At the r²SCAN level, Mg2Hg2S3Se in No. 35 shows a calculated band gap of 1.37 eV.
At the PET-OMat-S (machine-learned potential) level, Hf2Ir2Co2InPb in No. 115 (remark: without LO-TO splitting) shows a top optical phonon of 178 cm⁻¹.
At the SevenNet-0 (machine-learned potential) level, BaNaSeF in P4/nmm shows a shear modulus (Hill average) of 16.54 GPa, a Young's modulus (Hill average) of 43.08 GPa, an elastic constant C11 of 73.93 GPa, an elastic constant C12 of 20.99 GPa, an elastic constant C13 of 24.89 GPa and an elastic constant C33 of 44.58 GPa.
According to GGA-PBEsol, ScAgNiGa in P-6m2 has an energy of formation of -0.43 eV per atom.
At the GGA-PBEsol level, WRu in No. 51 shows a volume of 14.5 Å³ per atom.
At the MS-B86bl level, Cd4La3LuPd8 in No. 166 shows a volume of 21.3 Å³ per atom.
At the r²SCAN level, WCoGe in No. 62 shows a density of states within about 0.4 eV of the Fermi level of 0.643 states/eV per atom.
According to WC, ScAgV2O7 in No. 5 (remark: doubtful: it includes the strain energy of another functional's geometry) has an energy of formation of -2.33 eV per atom.
At the r²SCAN level, Pb3Mg2Se5 in No. 166 shows a mean electron mass of 0.31 electron masses.
At the r²SCAN level, Cs2KPb2Cl8 in No. 2 shows a density of 2.734 g/cm³, a mean distance to the nearest neighbour of 2.890 Å, a lattice constant a of 8.712 Å, a lattice constant b of 9.281 Å, a lattice constant c of 9.829 Å and a mean distance from the Cs site to its 6 nearest neighbours of 3.455 Å.
According to WC, Al3SbAs2 in No. 164 (P3m1 chemical order, 17% hetero-pairs) has a calculated band gap of 0.00 eV.
At the LDA level, TiNb3Co7Cu in R3m (-4.5% uniaxial strain along [11-20]) shows a density of states within about 0.4 eV of the Fermi level of 1.415 states/eV per atom.
At the r²SCAN level, MnFeCoNi in No. 160 (+4.5% (0001) biaxial strain) shows a density of states within about 0.2 eV of the Fermi level of 0.721 states/eV per atom, a mean Fermi velocity of 3.120 10⁵ m/s, a spin polarisation near the Fermi level of -54.98 % and a largest spin moment on one atom of 3.311 μB.
According to r²SCAN-L, Cu2CdSnS3Se in No. 9 (remark: doubtful: it includes the strain energy of another functional's geometry) has an energy relative to the Cm order with 67% unlike pairs of 75.51 meV/atom.
According to GGA-PBEsol, RbNaSc2S4 in P-6m2 has a hole mass (harmonic mean over directions) of 0.554 m_e.
According to vdW-DF3-opt2, InGaZnO4 in R3m (+3% biaxial strain in the (11-20) plane) has a hole mass (harmonic mean over directions) of 0.941 m_e.
When unstrained Co0.25Ni0.75 (alloy, Fm-3m) is measured, the saturation moment per atom is 0.89 μB. According to GGA-PBEsol, Ni3Co in No. 194 (+2.4% (0001) biaxial strain) has a net moment of 0.93 μB per atom.
According to rVV10, C8H26Al2N4 in No. 2 (under an applied pressure of 1.5 GPa) (remark: doubtful) has a hole mass (harmonic mean over directions) of 2.914 m_e.
At the rVV10 level, V3S4Se2 in No. 156 shows an energy of formation of -0.86 eV per atom.
At the TASK level, Ga3Se2S in P3m1 (-1.5% biaxial strain in the (0001) plane) shows a hole mass (harmonic mean over directions) of 0.565 m_e.
At the PBEsol+D3 level, CsNa2As in No. 59 shows an energy of formation of -0.38 eV per atom.
At the GGA-PBEsol level, Ca2As2O7 in P-1 shows a volume of 14.4 Å³ per atom.
At the HSE level, C2H8CaN2O4Te2 in No. 14 (under an applied pressure of 8 GPa) shows a calculated smallest direct gap of 3.922 eV.
According to HSE, Pd5Ag2Cu2Sn3 in Imm2 (+2.4% uniaxial strain along [001], other dimensions held) has a density of states within about 0.4 eV of the Fermi level of 0.293 states/eV per atom.